PbSnSTe in Pmm2, biaxially strained by +1.5% in the (001) plane
functional: r2SCAN meta-GGA
strain energy per atom: 3.407 meV per atom
avg. in-plane stress (+ = tension): 1.158 GPa

SnSi3 in Fmm2, +2% uniaxial strain along [001]
functional: DFT (PBEsol)
volume: 24.7 A^3/atom